Computed values

orthorhombic PdPtGe₂ (space group Pmc2₁, #26), 1 + 1 superlattice by MACE-MPA-0 (machine-learned potential) => Hill shear modulus 42.24 GPa, modulus of elasticity (Hill average) 114.2 GPa, ω_max(Γ) of the simulation cell 213.2 1/cm
SnSiO4 (space group F-43m) by DFT (PBEsol) => Hill shear modulus 22.19 GPa, modulus of elasticity (Hill average) 62.36 GPa, second-order elastic constant C11 124.3 GPa, second-order elastic constant C12 101.9 GPa, second-order elastic constant C44 34.98 GPa, ω_max(Γ) of the simulation cell 1080 1/cm
rhombohedral Sc₂PBi (space group R-3m, #166) by PET-OMat-S (machine-learned potential) => Hill shear modulus 23.70 GPa, modulus of elasticity (Hill average) 64.22 GPa, second-order elastic constant C11 101.0 GPa, second-order elastic constant C12 57.18 GPa, second-order elastic constant C13 61.64 GPa, second-order elastic constant C33 101.5 GPa
orthorhombic CsRbCa₂Y₂Te₆ (space group Amm2, #38), 1 + 1 superlattice by MACE-MPA-0 (machine-learned potential) => Hill shear modulus 7.94 GPa, modulus of elasticity (Hill average) 20.40 GPa, ω_max(Γ) of the simulation cell 227.5 1/cm, Poisson's ratio ν_H in the Hill approximation 0.285, isotropic aggregate V_P 2.501 km s⁻¹, transverse acoustic velocity v_T in polycrystalline form 1.371 km s⁻¹
tetragonal NaAgSe (space group P4/mmm, #123), 2 + 2 superlattice by SevenNet-l3i5 (machine-learned potential) => Hill shear modulus 9.58 GPa, modulus of elasticity (Hill average) 26.43 GPa, Poisson's ratio ν_H in the Hill approximation 0.380, isotropic aggregate V_P 3.211 km s⁻¹, transverse acoustic velocity v_T in polycrystalline form 1.415 km s⁻¹, Debye temperature from elastic wave velocities 164.2 K
trigonal TiTaNbC₃ (space group P3m1, #156) by PET-OMat-S (machine-learned potential) => Hill shear modulus 176.0 GPa, modulus of elasticity (Hill average) 436.6 GPa, second-order elastic constant C11 510.9 GPa, second-order elastic constant C12 158.8 GPa, second-order elastic constant C13 177.5 GPa, second-order elastic constant C33 473.4 GPa
SiGe (space group Pmma), 2 + 2 superlattice by GFN1-xTB (tight binding) => Hill shear modulus 39.56 GPa, modulus of elasticity (Hill average) 101.4 GPa
orthorhombic ZrTaW (space group Imma, #74) by EAM (force field) => Hill shear modulus 79.54 GPa, modulus of elasticity (Hill average) 208.5 GPa, ω_max(Γ) of the simulation cell 356.0 1/cm
tetragonal Al₂AsP (space group P4/mmm, #123), 1 + 1 superlattice by GFN1-xTB (tight binding) => Hill shear modulus 39.44 GPa, modulus of elasticity (Hill average) 103.2 GPa, Poisson's ratio ν_H in the Hill approximation 0.308, isotropic aggregate V_P 5.986 km s⁻¹, transverse acoustic velocity v_T in polycrystalline form 3.154 km s⁻¹, Debye temperature from elastic wave velocities 410.4 K
trigonal Hg₂SeS (space group P3m1, #156) by MACE-MPA-0 (machine-learned potential) => Hill shear modulus 12.89 GPa, modulus of elasticity (Hill average) 35.12 GPa, second-order elastic constant C11 59.29 GPa, second-order elastic constant C12 35.80 GPa, second-order elastic constant C13 29.55 GPa, second-order elastic constant C33 75.41 GPa
Fe2CoPt3NiRh (space group Pm), 2 + 2 superlattice by SevenNet-0 (machine-learned potential) => Hill shear modulus 57.49 GPa, modulus of elasticity (Hill average) 156.7 GPa
Hf4H7O (space group P-43m) by SevenNet-l3i5 (machine-learned potential) => Hill shear modulus 5.86 GPa, modulus of elasticity (Hill average) 17.39 GPa, second-order elastic constant C11 201.1 GPa, second-order elastic constant C12 162.3 GPa, second-order elastic constant C44 1.83 GPa, ω_max(Γ) of the simulation cell 1392 1/cm
orthorhombic V₂NbCN₂ (space group Amm2, #38) by PET-MAD-S 1.6 (machine-learned potential) => Hill shear modulus 137.3 GPa, modulus of elasticity (Hill average) 347.0 GPa, ω_max(Γ) of the simulation cell 752.1 1/cm, Poisson's ratio ν_H in the Hill approximation 0.264, isotropic aggregate V_P 8.123 km s⁻¹, transverse acoustic velocity v_T in polycrystalline form 4.602 km s⁻¹
tetragonal EuIn₂Ge₂ (space group P4mm, #99) by PET-OMat-S (machine-learned potential) => Hill shear modulus 16.82 GPa, modulus of elasticity (Hill average) 43.53 GPa, second-order elastic constant C11 63.71 GPa, second-order elastic constant C12 19.57 GPa, second-order elastic constant C13 22.51 GPa, second-order elastic constant C33 59.77 GPa
tetragonal CoRh (space group P4/nmm, #129), 2 + 2 superlattice by PET-OMat-S (machine-learned potential) => Hill shear modulus 115.9 GPa, modulus of elasticity (Hill average) 284.4 GPa, Poisson's ratio ν_H in the Hill approximation 0.227, isotropic aggregate V_P 5.546 km s⁻¹, transverse acoustic velocity v_T in polycrystalline form 3.295 km s⁻¹, Debye temperature from elastic wave velocities 466.9 K
monoclinic TaNbAsP (space group Pm, #6), 2 + 2 superlattice by SevenNet-0 (machine-learned potential) => Hill shear modulus 61.24 GPa, modulus of elasticity (Hill average) 164.1 GPa, Poisson's ratio ν_H in the Hill approximation 0.340, isotropic aggregate V_P 5.221 km s⁻¹, transverse acoustic velocity v_T in polycrystalline form 2.571 km s⁻¹, Debye temperature from elastic wave velocities 334.1 K
monoclinic MgCdHg₄Se₆ (space group C2, #5), 1 + 1 superlattice by MACE-MPA-0 (machine-learned potential) (remark: doubtful: it relaxed to a cell whose proportions differ from the given one's by over 8%) => Hill shear modulus 9.49 GPa, modulus of elasticity (Hill average) 24.13 GPa
monoclinic Sc₂TaVAl₂As₂ (space group Pm, #6), 1 + 1 superlattice by PET-MAD-S 1.6 (machine-learned potential) => Hill shear modulus 59.94 GPa, modulus of elasticity (Hill average) 153.5 GPa, ω_max(Γ) of the simulation cell 411.0 1/cm
tetragonal LaScAl₂O₆ (space group P4/mmm, #123), 1 + 1 superlattice by SevenNet-l3i5 (machine-learned potential) => Hill shear modulus 92.45 GPa, modulus of elasticity (Hill average) 240.1 GPa, Poisson's ratio ν_H in the Hill approximation 0.299, isotropic aggregate V_P 7.766 km s⁻¹, transverse acoustic velocity v_T in polycrystalline form 4.160 km s⁻¹, Debye temperature from elastic wave velocities 634.2 K
Rb2Li2SeS (space group Pmm2), 3 + 3 superlattice by PET-OMat-S (machine-learned potential) => Hill shear modulus 14.62 GPa, modulus of elasticity (Hill average) 35.89 GPa, Poisson's ratio ν_H in the Hill approximation 0.227, isotropic aggregate V_P 3.605 km s⁻¹, transverse acoustic velocity v_T in polycrystalline form 2.143 km s⁻¹, Debye temperature from elastic wave velocities 239.3 K
rhombohedral BaSrCuO₂Br (space group R-3m, #166), 2 + 2 superlattice by MACE-MPA-0+D3(BJ) (machine-learned potential) => Hill shear modulus 14.78 GPa, modulus of elasticity (Hill average) 39.91 GPa, second-order elastic constant C11 65.99 GPa, second-order elastic constant C12 35.16 GPa, second-order elastic constant C13 31.28 GPa, second-order elastic constant C33 70.79 GPa
monoclinic GaAlSbAs (space group Pm, #6), 1 + 1 superlattice by PET-OMAD-S (machine-learned potential) => Hill shear modulus 32.30 GPa, modulus of elasticity (Hill average) 81.23 GPa, Poisson's ratio ν_H in the Hill approximation 0.257, empirically estimated Vickers hardness 4.877 GPa, isotropic aggregate V_P 4.571 km s⁻¹, transverse acoustic velocity v_T in polycrystalline form 2.612 km s⁻¹
tetragonal AlGaP₂ (space group P-4m2, #115), 1 + 1 superlattice by GFN1-xTB (tight binding) => Hill shear modulus 38.17 GPa, modulus of elasticity (Hill average) 96.79 GPa, Poisson's ratio ν_H in the Hill approximation 0.268, empirically estimated Vickers hardness 5.764 GPa, isotropic aggregate V_P 6.329 km s⁻¹, transverse acoustic velocity v_T in polycrystalline form 3.564 km s⁻¹
cubic HfMgZn₄ (space group F-43m, #216), 1 + 1 superlattice by PET-MAD-S 1.6 (machine-learned potential) => Hill shear modulus 30.70 GPa, modulus of elasticity (Hill average) 82.36 GPa, ω_max(Γ) of the simulation cell 274.0 1/cm, Poisson's ratio ν_H in the Hill approximation 0.341, isotropic aggregate V_P 3.997 km s⁻¹, transverse acoustic velocity v_T in polycrystalline form 1.962 km s⁻¹